DFT results

rev-vdW-DF2 run on bare (-111) surface of monoclinic HfO2, band of the symmetric N-C stretch of CH3 bonded to N (one mode per cell) at the reacting site after the step SiMe3(NMe2) → SiMe3* + NMe2*, in-plane cell area of 1.3 nm² (remark: not checked against measurements; the product may have lower forms) finished: per-cell infrared absorption intensity for light polarized normal to the surface = 45 km/mol
r²SCAN run on w-ZnO:Cd with Cd at 8.33% of cation sites, biaxially strained (+2%) (0001) film, single Zn44Cd4O48 SQS, coherent polarization reversal through the layered hexagonal phase (remark: the same calculation in r2SCAN+rVV10 missed its lab check; real films switch at far lower fields) finished: intrinsic coercive field from the maximum slope of the switching path, forward = 18.8 MV/cm, theoretical intrinsic coercivity from the steepest slope of the polarization-reversal path, backward = 18.7 MV/cm
r²SCAN on r²SCAN+rVV10 geometries run on bare Ir(111), C atom (bonded to O and 3 C) of intact adsorbed tBuOH, coverage 0.98 per nm² finished: atoms-in-molecules (AIM) charge on C in the ground state = 0.43 e, Bader charge on C in the core-hole state, including the charge of the hole = -0.63 e, number of electrons gained by the adsorbate on core-hole formation from Bader analysis, which overestimates the charge transfer = 0.38
HSE run on luzonite-type Ga3AlAs4, Br on As's site, an ordered alloy, with the pure elements as reservoirs (remark: not checked against measurements) finished: formation energy with the Fermi level at midgap = 1.25 eV, most stable charge state with the Fermi level at midgap = 2 e, formation energy E_f of the defect with charge +2 for a Fermi level at the top of the valence band = -0.43 eV, formation energy E_f of the defect with charge 0 for a Fermi level at the top of the valence band = 2.48 eV
HSE run on gallium(III) nitride, nearest-neighbor V_Ga–P_N pair, M_tot = 1 μ_B at q = 0, M_tot = 0 μ_B at q = -1 (remark: the same atoms are lower as another defect; it has rearranged away from the named sites; one charge would lose its carrier to a band) finished: generalized coordinate change ΔQ, charge states 0/-1 = 9.65 amu^½ Å, largest atomic displacement between the 0 and -1 charge states = 1.12 angstrom
r²SCAN run on Al vacancy near the interface of Si3N4 on the polar faces of Al0.25Ga0.75N, 3.9 Å into the Al0.25Ga0.75N from interface 2 (N-face (000-1) Al0.25Ga0.75N against Si3N4), site bonded to 4 N (remark: one site in one model; the same calculation in HSE06 missed its lab check) finished: E(+1/0) − EV, with EV of Al0.25Ga0.75N = 0.57 eV, E(0/-1) − EV, with EV of Al0.25Ga0.75N = 1.11 eV
optB86b-vdW on r²SCAN geometries run on hexagonal AlTi2N (#194), indium diffusion via vacancies, occupying the Al lattice site, associated with a missing Al atom (remark: the same calculation in r2SCAN missed its lab check; diffusion in real samples may be far faster) finished: diffusion activation energy at the equilibrium vacancy concentration, bulk Al reference = 3.70 eV
transition-state theory on PBEsol run on a single Mn adatom at a B step (with a triangular microfacet) of Hf(0001) (remark: the same calculation in r2SCAN+rVV10 missed its lab check on barriers; functionals disagree on its spin) finished: hopping rate per path for step descent at 25 °C = 1.7e-05 s⁻¹, hopping rate per path for step descent at 100 °C = 0.046 s⁻¹, hopping rate per path for step descent at 250 °C = 380 s⁻¹, hopping rate per path for step descent at 400 °C = 57000 s⁻¹